First-principles data

compound	space group	case	functional	remark	result
HfGe2	Cmcm	-2% uniaxial strain along [001]	hybrid DFT (HSE06)	-	D(E) averaged from about 0.2 eV below to about 0.2 eV above EF 0.240 states/eV per atom; total energy per atom referenced to zero strain 4.369 meV per atom; uniaxial stress (tension positive) -4.228 GPa
cubic ordered Mg0.5Cd0.5Pd	Fm-3m	cell parameters taken from MgPd2Cu	optB88-vdW	-	D(E) averaged from about 0.2 eV below to about 0.2 eV above EF 0.374 states/eV per atom; mean magnitude of the group velocity on the Fermi surface 8.269 10⁵ m/s
rhombohedral intermetallic Sc2Pt3Al	R-3m	-	DFT (r2SCAN)	-	lattice constant a 5.404 Å; c 12.03 Å; density 11.50 g/cm^3; mean nearest-neighbour (NN) spacing 2.668 Å
FeCo2AlC	P4/mmm	-1% biaxial strain in the (100) plane	DFT (r2SCAN)	-	wavenumber of the lowest-lying optical phonon at the Brillouin zone centre (negative if imaginary) 119.9 1/cm
Y10PN	P2/m	+3% biaxial strain in the (001) plane	SG4	-	D(E) averaged from about 0.4 eV below to about 0.4 eV above EF 1.315 states/eV per atom; total energy per atom referenced to zero strain 17.60 meV per atom; mean in-plane stress σ∥ (positive = tensile) 3.157 GPa
Ni2In3	P-3m1	+2% biaxial strain in the (11-20) plane	r2SCAN+rVV10	-	calculated bandgap energy 0.00 eV
TiNiSi-type GePtTi	-	-	DFT (r2SCAN)	-	heat of formation -0.86 eV/atom
trigonal barium strontium gold phosphide (BaSrAu2P2)	P-3m1	cell parameters taken from BaSrAg2P2	DFT (r2SCAN)	-	mean nearest-neighbour (NN) spacing 2.830 Å; average distance from the Au site to its 3 nearest neighbors 2.572 Å
Ba2CaWO6	C2/m	-	AM05	-	mean high-frequency relative permittivity 4.513; n∞ (orientational average) 2.124
tetragonal intermetallic MgZrZn2	P4/mmm	-	DFT (r2SCAN)	-	atomic volume 17.7 Å^3/atom
orthorhombic Se4TaTe4W3	Pmm2	-	rVV10	-	compression modulus 44 GPa
ScCdAu4	F-43m	-	DFT-PBEsol	-	compression modulus 134 GPa
hexagonal scandium monoselenide (ScSe)	P-6m2	-	SevenNet-0 (machine-learned potential)	-	heat of formation -1.56 eV/atom
CdNbPt2	P4/mmm	-	BEEF-vdW	-	heat of formation -0.52 eV/atom
tetragonal intermetallic RuCuAl	I4mm	-	PET-OMat-S (machine-learned potential)	without LO-TO splitting	highest phonon wavenumber at q = 0 (without LO–TO splitting) 295 1/cm
MnPtNi4	Cmmm	+1.5% uniaxial strain along [100]	DFT-PBEsol	-	D(E) averaged from about 0.2 eV below to about 0.2 eV above EF 1.055 states/eV per atom; spin polarisation in the vicinity of the Fermi level -32.12 %; maximum local spin moment 3.290 μ_B; total energy per atom referenced to zero strain 1.515 meV per atom; uniaxial stress (tension positive) 2.790 GPa